Simulation summary

formula & symmetry & case & theory & remark & result \\
\hline
manganese aluminum (MnAl) & - & slab cut parallel to the (100) plane, ≈8-Å-thick layer with the outermost Al substituted by Ga, indices in the ordered crystal's lattice basis & optB86b-vdW+SOC & - & DOS near E$_F$ (about ±0.2 eV) 0.709 states/eV per atom; maximum atom-resolved spin moment 2.729 Bohr magnetons; max. abs. orbital moment on a single atom 0.023 Bohr magnetons \\
(110) Sn$_2$In$_2$Cu surface & C2/c & 11.2 Å slab & r²SCAN & doubtful & DOS near E$_F$ (about ±0.2 eV) 0.374 states/eV per atom \\
(0001) Cu$_3$Au$_2$ surface & R-3m & 7.1 Å slab & HSE06 & doubtful & DOS near E$_F$ (about ±0.2 eV) 0.155 states/eV per atom \\
MgIrCoAl & F-43m & - & r²SCAN & - & DOS near E$_F$ (about ±0.2 eV) 0.356 states/eV per atom; Fermi velocity averaged over the Fermi surface 6.913 10⁵ m/s \\
(10-10) La$_2$BaSe$_3$ surface & P-3m1 & 7.5 Å slab & HSE12 & - & DOS near E$_F$ (about ±0.2 eV) 0.583 states/eV per atom \\
Mo$_2$W$_4$C$_3$ & Cm & - & LDA & - & DOS near E$_F$ (about ±0.2 eV) 0.599 states/eV per atom \\
(001) Ga$_2$CuAu$_3$ surface & Pmmn & 10.8 Å slab & AM05 & - & DOS near E$_F$ (about ±0.2 eV) 0.292 states/eV per atom \\
(10-10) In$_2$Hf$_4$BN surface & P-3m1 & 11.5 Å slab & HSE06 & - & DOS near E$_F$ (about ±0.2 eV) 0.446 states/eV per atom \\
FeB2 & P63/mmc & - & r²SCAN & - & DOS near E$_F$ (about ±0.2 eV) 0.422 states/eV per atom \\
(0001) 9R lithium surface & - & 7.4 Å slab & r²SCAN+D4 & - & DOS near E$_F$ (about ±0.2 eV) 0.494 states/eV per atom \\
(100) AlGa$_2$LaMg surface & I-4m2 & 8.6 Å slab & LDA & - & DOS near E$_F$ (about ±0.2 eV) 0.554 states/eV per atom \\
ordered MoP$_{1.5}$As$_{0.5}$ & Cm & - & HSE06 & - & DOS near E$_F$ (about ±0.2 eV) 0.116 states/eV per atom \\
Sc4Ge2O & I4/mmm & (100) surface, 6.2 Å film & r²SCAN+rVV10 & - & DOS near E$_F$ (about ±0.2 eV) 0.901 states/eV per atom \\
La6CO5 & C2/m & (010) surface, 5.5 Å film & r²SCAN & - & DOS near E$_F$ (about ±0.2 eV) 0.841 states/eV per atom \\
AlGaZn$_2$Ca & - & slab cut parallel to the (100) plane, thickness ≈ 10 Å, indexed as {100} in the underlying tetragonal cell, Sn substituted for the outermost Al & LDA & - & DOS near E$_F$ (about ±0.2 eV) 0.407 states/eV per atom \\
(110) NiNb surface & P4/mmm & 9.6 Å slab & HISS+SOC & - & DOS near E$_F$ (about ±0.2 eV) 0.681 states/eV per atom \\
(100) D022 Ni$_3$W surface & - & 5.3 Å slab & r²SCAN & - & DOS near E$_F$ (about ±0.2 eV) 1.019 states/eV per atom \\
(100) Zr$_2$Mn$_2$CGe$_2$ surface & I4/mmm & 3.8 Å slab & PBEsol & - & DOS near E$_F$ (about ±0.2 eV) 1.020 states/eV per atom; spin polarization near the Fermi level -41.48 %; maximum atom-resolved spin moment 2.404 Bohr magnetons \\
CeRuSn & C2/m & (001) surface, 4.8 Å film & r²SCAN & doubtful: the average over energy may be far from the value at the Fermi level itself, and can even change the other way & DOS near E$_F$ (about ±0.2 eV) 0.903 states/eV per atom \\
Pt4PdAu & P4/mmm & - & r²SCAN & - & DOS near E$_F$ (about ±0.2 eV) 1.370 states/eV per atom \\
Pd$_6$La$_2$B & P-3m1 & - & r²SCAN+SOC & - & DOS near E$_F$ (about ±0.2 eV) 0.263 states/eV per atom \\
tricopper silicide (Cu$_3$Si) & P6$_3$/mmc & (0001) face, 4.1 Å slab & PBEsol+D3(BJ)-ATM & doubtful & DOS near E$_F$ (about ±0.2 eV) 0.454 states/eV per atom \\
(100) Ir$_2$Hf$_2$La surface & I4/mmm & 4.5 Å slab & HSE06 & - & DOS near E$_F$ (about ±0.2 eV) 0.813 states/eV per atom \\
(100) InNi$_2$Pu$_2$ surface & P4/mbm & 7.1 Å slab & PBEsol & not the ground state & DOS near E$_F$ (about ±0.2 eV) 3.359 states/eV per atom; spin polarization near the Fermi level 84.36 %; maximum atom-resolved spin moment 4.929 Bohr magnetons \\
niobium ditelluride (NbTe$_2$) & P6$_3$/mmc & 2D form, 1 monolayer & r²SCAN+D3(BJ) & - & DOS near E$_F$ (about ±0.2 eV) 0.737 states/eV per atom \\
CuY$_2$Te & - & slab cut parallel to the (010) plane, ≈11-Å-thick layer with the outermost Te substituted by S, indices in the ordered crystal's lattice basis & WC & - & DOS near E$_F$ (about ±0.2 eV) 0.748 states/eV per atom \\
(100) ZnNiHf$_2$N surface & P4/nmm & 11.9 Å slab & PBEsol & - & DOS near E$_F$ (about ±0.2 eV) 0.500 states/eV per atom \\
HfWN & P3m1 & (11-20) surface, 4.7 Å film & r²SCAN+D3(BJ) & - & DOS near E$_F$ (about ±0.2 eV) 0.483 states/eV per atom \\
IrZrAs & P-62m & - & r²SCAN & - & DOS near E$_F$ (about ±0.2 eV) 0.627 states/eV per atom \\
SrN & C2/m & (001) surface, 13.3 Å film & r²SCAN & - & DOS near E$_F$ (about ±0.2 eV) 0.623 states/eV per atom \\
(010) PtRhGe$_2$ surface & Pmn2$_1$ & 16.6 Å slab & HSE03 & - & DOS near E$_F$ (about ±0.2 eV) 0.345 states/eV per atom \\
(010) Mn$_2$ScYCSi$_2$ surface & Cm & 9.2 Å slab & optB88-vdW & - & DOS near E$_F$ (about ±0.2 eV) 0.702 states/eV per atom; spin polarization near the Fermi level 6.99 %; maximum atom-resolved spin moment 2.711 Bohr magnetons \\